Compound & Space group & Functional & Result \\
\hline
Pb2Mn2O5 & Pnma & r2SCAN+U & minimum Mn–O interatomic distance 1.85 Å; minimum Pb–O interatomic distance 2.30 Å \\
Y₂PdPtAl₄ & Amm2 & DFT-r2SCAN & minimum Pd–Al interatomic distance 2.56 Å; minimum Pt–Al interatomic distance 2.56 Å; minimum Y–Pd interatomic distance 2.90 Å; minimum Y–Pt interatomic distance 2.90 Å \\
C₉H₁₀Br₂N₂O₃ & P-1 & r2SCAN+rVV10 & minimum C–Br interatomic distance 1.85 Å \\
CsFeBP₂O₈(OH) & P2₁/c & r2SCAN+U & minimum H–O interatomic distance 0.96 Å; minimum B–O interatomic distance 1.46 Å; minimum P–O interatomic distance 1.51 Å; minimum Fe–O interatomic distance 1.94 Å; minimum Cs–O interatomic distance 3.08 Å \\
BaCu2In & R-3m & DFT-r2SCAN & minimum Cu–In interatomic distance 2.63 Å; minimum Ba–Cu interatomic distance 3.18 Å \\
Sr2HgSbAs & Cmc21 & r2SCAN+rVV10 & minimum Hg–As interatomic distance 2.75 Å; minimum Hg–Sb interatomic distance 2.99 Å; minimum Sr–As interatomic distance 3.05 Å \\
CsRa₂Nb₃O₁₀ & P4/mmm & DFT-r2SCAN & minimum Nb–O interatomic distance 1.75 Å; minimum Ra–O interatomic distance 2.84 Å; minimum Cs–O interatomic distance 3.21 Å \\
Sc2HfIr2 & P-3m1 & DFT-r2SCAN & minimum Hf–Ir interatomic distance 2.74 Å; minimum Sc–Ir interatomic distance 2.79 Å \\
Zr₃Ir₂PdZn₃ & P-62m & DFT-r2SCAN & minimum Pd–Zn interatomic distance 2.56 Å; minimum Ir–Zn interatomic distance 2.68 Å; minimum Zr–Ir interatomic distance 2.77 Å \\
Rb3ThPu2Te6 & C2/m & r2SCAN+rVV10 & minimum Th–Te interatomic distance 3.15 Å; minimum Pu–Te interatomic distance 3.21 Å; minimum Rb–Te interatomic distance 3.62 Å \\
Ti₂V₃W₂ & R-3m & DFT-r2SCAN & minimum Ti–V interatomic distance 2.64 Å; nearest-neighbour V–V distance 2.69 Å; nearest-neighbour W–W distance 2.69 Å \\
FeTcF6 & P-1 & r2SCAN+U & minimum Tc–F interatomic distance 1.94 Å; minimum Fe–F interatomic distance 2.05 Å \\
Ba₂Al₂Sn₅ & P4/mmm & DFT-r2SCAN & nearest-neighbour Al–Al distance 2.63 Å; minimum Al–Sn interatomic distance 2.88 Å; minimum Ba–Sn interatomic distance 3.49 Å; minimum Ba–Al interatomic distance 3.73 Å \\
CaRuPF & P4/nmm & DFT-r2SCAN & minimum Ru–P interatomic distance 2.32 Å; minimum Ca–F interatomic distance 2.34 Å \\
NbV2Pd9 & P4/mmm & DFT-r2SCAN & minimum V–Pd interatomic distance 2.69 Å; minimum Nb–Pd interatomic distance 2.75 Å; nearest-neighbour Pd–Pd distance 2.75 Å \\
C₁₂H₁₂CoN₈ & P2₁/c & r2SCAN+rVV10 & minimum N–H interatomic distance 1.02 Å; minimum C–H interatomic distance 1.08 Å; nearest-neighbour N–N distance 1.17 Å; nearest-neighbour C–C distance 1.39 Å; minimum Co–N interatomic distance 2.09 Å \\
VCoNi₁₄ & Amm2 & DFT-r2SCAN & minimum Co–Ni interatomic distance 2.45 Å; nearest-neighbour Ni–Ni distance 2.45 Å; minimum V–Ni interatomic distance 2.46 Å \\
Ti₄PTe₅ & C2/m & DFT-r2SCAN & minimum Ti–P interatomic distance 2.40 Å; minimum Ti–Te interatomic distance 2.74 Å \\
Mn₂₂GeC₆ & P-1 & DFT-r2SCAN & minimum Mn–C interatomic distance 2.02 Å; nearest-neighbour Mn–Mn distance 2.35 Å; minimum Mn–Ge interatomic distance 2.56 Å \\
NiPt₂Ag & P4/mmm & DFT-r2SCAN & minimum Ni–Pt interatomic distance 2.59 Å; nearest-neighbour Ag–Ag distance 2.77 Å \\
TaW₃B₄ & Pmm2 & DFT-r2SCAN & nearest-neighbour B–B distance 1.85 Å; minimum W–B interatomic distance 2.33 Å; minimum Ta–B interatomic distance 2.35 Å \\
Mg₂Si & P-62m & DFT-r2SCAN & minimum Mg–Si interatomic distance 2.65 Å \\
In₃Sn & P4/mmm & DFT-r2SCAN & nearest-neighbour In–In distance 3.30 Å; minimum In–Sn interatomic distance 3.30 Å \\
CrPd5Cu4 & P4/mmm & DFT-r2SCAN & minimum Pd–Cu interatomic distance 2.57 Å; minimum Cr–Pd interatomic distance 2.67 Å \\